First-principles data

formula	symmetry	case	observed	theory	remark	result
4H-SiC	-	-	density 3.21 g/cm³ (mixed 4H and 6H, ceramic, sintered with 1.5 wt% C added, about 0.6 wt% O in powder), a = 3.073, c = 10.115 Å (4H)	GGA-PBEsol	-	density 3.216 g/cm³; mean distance to the nearest neighbour 1.886 Å; lattice constant a 3.080 Å; lattice constant c 10.08 Å; shortest distance from Si to another atom 1.884 Å
SnSiGe2	Pm	(100) plane strained biaxially by -1.5%	-	SevenNet-0 (machine-learned potential)	-	volume 25 Å³ per atom
MgSnO3	I4/mcm	-	-	GGA-PBEsol	-	density 5.352 g/cm³; mean distance to the nearest neighbour 2.076 Å; lattice constant a 5.496 Å; lattice constant c 7.849 Å; mean distance from the Sn site to its 6 nearest neighbours 2.030 Å
FeNiB2	Amm2	(001) plane strained biaxially by -0.5%	-	PW91	-	density of states within about 0.2 eV of the Fermi level 0.429 states/eV per atom; mean Fermi velocity 3.194 10⁵ m/s; spin polarisation near the Fermi level 8.01 %; largest spin moment on one atom 0.995 μB
Sc2In2AlN5	R3m	ε_biax = +1.6% in the (0001) plane, all other strains zero	-	GGA-PBEsol	-	electron effective mass 0.40 electron masses
PbSnSe2	R-3m	-	-	HSE	-	calculated band gap 0.4 eV
Co2NI	P-4m2	-	-	GGA-PBE	without LO-TO splitting	highest zone-center phonon 561 cm⁻¹
tetragonal PdS	-	3 GPa	PdS (P42/m) at ambient pressure: band gap 1.6 eV	GGA-PBEsol	doubtful: the gap is so narrow that the bands may be crossed or inverted	calculated smallest direct gap 0.186 eV